Calculated properties

PBEsol on r2SCAN geometries predicts that Pt impurity in tantalum carbide (TaC) (#225) (rich limits set by the pure elements or spontaneous vacancies, ignoring other compounds) (remark: the same calculation in r2SCAN missed its lab check) has an equilibrium Ea for C-vacancy-assisted diffusion from the ground-state site, Ta-rich of 3.23 eV and a C-rich equilibrium activation enthalpy of diffusion via V_C, with its most stable site as the zero of energy of 3.79 eV.